DFT results

We ran DFT-r2SCAN on Pd₂SeI₂ [#92] and found that its formation energy ΔEcp relative to the most competing phases is 28 meV per atom.

When As₂Te₂Se [#14] is calculated with r²SCAN+rVV10, the formation energy ΔEcp relative to the most competing phases is 30 meV per atom.

We ran DFT-r2SCAN on CrMnSi₄ [#180] and found that its formation energy ΔEcp relative to the most competing phases is 65 meV per atom and its cohesive energy Ec is 4.42 eV/atom.

We ran DFT-r2SCAN on MgTi₂ZnAl₄ [#47] and found that its formation energy ΔEcp relative to the most competing phases is 36 meV per atom and its total density of states (TDOS) at EF is 0.32 per eV per atom.

When oxygen difluoride (OF₂) [#41] is calculated with r²SCAN+rVV10, the formation energy ΔEcp relative to the most competing phases is 88 meV per atom.

We ran DFT-r2SCAN on MnHg₂In₄Pb₂ [#12] (remark: with spin-orbit coupling) and found that its formation energy ΔEcp relative to the most competing phases is 72 meV per atom.

We ran DFT-r2SCAN on MoReSi₂ [#187] and found that its formation energy ΔEcp relative to the most competing phases is 138 meV per atom and its total density of states (TDOS) at EF is 0.37 per eV per atom.

We ran r²SCAN+U on RbCrTiV₂O₈ [#8] and found that its formation energy ΔEcp relative to the most competing phases is 9 meV per atom.

We ran DFT-r2SCAN on zinc orthosilicate (Zn₂SiO₄) [#122] and found that its formation energy ΔEcp relative to the most competing phases is 16 meV per atom.

When Rb₂GaAlSn₄ [#4] is calculated with DFT-r2SCAN, the formation energy ΔEcp relative to the most competing phases is 68 meV per atom.

When Hf₂TaPt₆ [#63] is calculated with DFT-r2SCAN (remark: with spin-orbit coupling), the formation energy ΔEcp relative to the most competing phases is 46 meV per atom.

When Fe₂CoP₆ [#2] is calculated with DFT-r2SCAN, the formation energy ΔEcp relative to the most competing phases is 21 meV per atom.

We ran r²SCAN+rVV10 on HgWAsPSe₂ [#156] (remark: with spin-orbit coupling) and found that its formation energy ΔEcp relative to the most competing phases is 87 meV per atom.

We ran r²SCAN+U on NaLiAg₆Ni₂Pd₂O₁₂ [#146] and found that its formation energy ΔEcp relative to the most competing phases is 32 meV per atom.

We ran DFT-r2SCAN on VNiPt₂ [#59] and found that its formation energy ΔEcp relative to the most competing phases is -35 meV per atom and its total density of states (TDOS) at EF is 0.63 per eV per atom.

We ran r²SCAN+rVV10 on La₄Be₅B₁₁O₂₇F [#1] and found that its formation energy ΔEcp relative to the most competing phases is 19 meV per atom.

We ran DFT-r2SCAN on ZnBe31O32 [P3m1] and found that its formation energy ΔEcp relative to the most competing phases is 22 meV per atom and its cohesive energy Ec is 6.20 eV/atom.

When TiPt₅Cd₂ [#123] is calculated with DFT-r2SCAN, the formation energy ΔEcp relative to the most competing phases is 15 meV per atom and the total density of states (TDOS) at EF is 0.27 per eV per atom.

We ran DFT-r2SCAN on Li₂Ba₃Fe₄As₆ [#69] and found that its formation energy ΔEcp relative to the most competing phases is -28 meV per atom.

When Ta3W2B12 [P6/mmm] is calculated with DFT-r2SCAN (remark: with spin-orbit coupling), the formation energy ΔEcp relative to the most competing phases is 52 meV per atom.

When TlGaO2 [R32] is calculated with r²SCAN+rVV10, the formation energy ΔEcp relative to the most competing phases is -11 meV per atom.

When AgMnSe₂ [#160] is calculated with DFT-r2SCAN, the formation energy ΔEcp relative to the most competing phases is 30 meV per atom and the total density of states (TDOS) at EF is 0.40 per eV per atom.

When wolframite-type ferrous tungstate is calculated with DFT-r2SCAN, the formation energy ΔEcp relative to the most competing phases is -8 meV per atom.

When Fe₂NiPd [#123] is calculated with DFT-r2SCAN, the formation energy ΔEcp relative to the most competing phases is 29 meV per atom and the total density of states (TDOS) at EF is 0.61 per eV per atom.